Calculated properties

La$_2$In$_2$Zn$_2$TeSe$_5$ (Pm, No. 6) by AM05 => calculated bandgap energy 1.14 eV
NiNb2S4Se2 (C2/m) by HISS+SOC => calculated bandgap energy 0.00 eV